DFT results

compound, symmetry, case, functional, remark, result
Heusler FeCo2Si, -, -, DFT-PBEsol, -, average Fermi velocity 2.535 10⁵ m/s; Voigt–Reuss–Hill shear modulus 84.34 GPa; Young's modulus (Voigt–Reuss–Hill average) 225.7 GPa; elastic stiffness c11 280.7 GPa; elastic stiffness c12 207.6 GPa; elastic stiffness c44 146.0 GPa
trigonal Br1 Mn2 P1, #156, -, DFT-PBEsol, -, average Fermi velocity 1.810 10⁵ m/s; highest spin moment of any atom 3.415 μ_B
hcp Ge, #194, -, DFT-PBEsol, doubtful, average Fermi velocity 13.71 10⁵ m/s
orthorhombic Ag2 Au1 Co1, #25, on the lattice of IrAuAg2, DFT-PBE, doubtful, average Fermi velocity 2.463 10⁵ m/s
hcp Ni, -, -, WC+SOC, doubtful, average Fermi velocity 1.980 10⁵ m/s
Ga, Cmce, -, r²SCAN+D3(BJ), doubtful, average Fermi velocity 7.762 10⁵ m/s
cubic In1 Ti1, #221, on the lattice of HfIn, DFT (r2SCAN), doubtful, average Fermi velocity 3.287 10⁵ m/s
orthorhombic Cu1 Ni1, #65, at 9 GPa, WC, -, average Fermi velocity 3.378 10⁵ m/s
hcp Hf, -, -, optB88-vdW, doubtful, average Fermi velocity 3.613 10⁵ m/s
hexagonal N1 Zr1, #194, "+3% biaxial strain in the (0001) plane, other dimensions held", DFT-PBE, doubtful, average Fermi velocity 4.457 10⁵ m/s
CoZnO2, P3m1, -3% biaxial strain in the (0001) plane, DFT (LDA), not the ground state, average Fermi velocity 1.374 10⁵ m/s; spin polarisation near the Fermi level -43.50 %; highest spin moment of any atom 2.183 μ_B; average in-plane stress (σ_xx + σ_yy)/2 (tensile > 0) -6.019 GPa
L12 LaSn3, #221, +0.75% uniaxial strain along [001], DFT (LDA), -, average Fermi velocity 6.026 10⁵ m/s; strain energy per atom 0.267 meV per atom; uniaxial stress σ (positive in tension) 0.408 GPa
trigonal Mo1 N2 Ti1, #164, -, PBE+SOC, -, average Fermi velocity 3.521 10⁵ m/s
tetragonal Mn1 Rh1 Ti2, #123, -, DFT-PBE, -, average Fermi velocity 3.346 10⁵ m/s
trigonal BaSi2, #164, +1.5% shear strain between [11-20] and [0001], WC, doubtful, average Fermi velocity 5.724 10⁵ m/s
rhombohedral Al1 Ge2 V1, #160, at 10 GPa, DFT (LDA), -, average Fermi velocity 2.381 10⁵ m/s